First-principles data

At the optB88-vdW level, MnRuZn4 (Immm) (remark: not the ground state) shows a density of states within about 0.2 eV of the Fermi level of 0.383 states/eV per atom, a spin polarisation near the Fermi level of -12.71 % and a largest spin moment on one atom of 3.501 μB. According to TPSS, Zr2Ti2C3N (R-3m) has a density of states within about 0.2 eV of the Fermi level of 0.241 states/eV per atom. According to r2SCAN, Ca4Se3 (R-3m) has a density of states within about 0.2 eV of the Fermi level of 0.142 states/eV per atom, a shear modulus (Hill average) of 24.76 GPa, a Young's modulus (Hill average) of 61.66 GPa, an elastic constant C11 of 76.20 GPa, an elastic constant C12 of 23.57 GPa and an elastic constant C13 of 21.14 GPa. At the HSE12s level, Mo5Ru (C2/m) shows a density of states within about 0.2 eV of the Fermi level of 0.590 states/eV per atom. According to AM05, Cr6SnP (Pm-3) has a density of states within about 0.2 eV of the Fermi level of 0.854 states/eV per atom. According to PBEsol, Sn2Si2CGe3 (Cmm2) (strained +3% in shear between [001] and [010]) has a density of states within about 0.2 eV of the Fermi level of 0.213 states/eV per atom, an energy relative to the unstrained cell of 2.458 meV/atom and a shear stress of 1.207 GPa. At the r2SCAN level, Hf2NbMo3 (R-3m) (biaxial ε_∥ = +2%, (0001) plane) shows a density of states within about 0.2 eV of the Fermi level of 0.569 states/eV per atom, an energy relative to the unstrained cell of 13.92 meV/atom and a mean in-plane stress, positive in tension of 5.910 GPa. According to v2-sregTM, Ti3NbMn4 (Pmmm) (strained +2.25% in shear between [010] and [100]) has a density of states within about 0.2 eV of the Fermi level of 0.991 states/eV per atom. According to LDA, hexagonal Ta2N (P-31m) has a density of states within about 0.2 eV of the Fermi level of 0.346 states/eV per atom. According to PBEsol, Ru2CoNiSi4 (Cmmm) ((010) in-plane biaxial strain of +1.5%, no out-of-plane cell relaxation) (remark: doubtful: the average over energy may be far from the value at the Fermi level itself, and can even change the other way) has a density of states within about 0.2 eV of the Fermi level of 0.679 states/eV per atom. At the r2SCAN level, MoS2 (R-3m) shows a density of states within about 0.2 eV of the Fermi level of 0.450 states/eV per atom and a mean Fermi velocity of 3.578 10⁵ m/s. According to r2SCAN, NiCu2 (Cmmm) has a density of states within about 0.2 eV of the Fermi level of 0.628 states/eV per atom. According to TM, Ti3Sn (Pm-3m) (at the lattice parameters of Sc3Sn) has a density of states within about 0.2 eV of the Fermi level of 2.092 states/eV per atom, a mean Fermi velocity of 1.491 10⁵ m/s, a spin polarisation near the Fermi level of -5.09 % and a largest spin moment on one atom of 0.413 μB. At the OFR2 level, LaCu3Sb2 (P-3m1) shows a density of states within about 0.2 eV of the Fermi level of 0.106 states/eV per atom. At the HSE12s level, AgSnSb (P3m1) shows a density of states within about 0.2 eV of the Fermi level of 0.360 states/eV per atom and a mean Fermi velocity of 9.058 10⁵ m/s. According to BLYP, CaPtSb2 (P4/nmm) has a density of states within about 0.2 eV of the Fermi level of 0.421 states/eV per atom.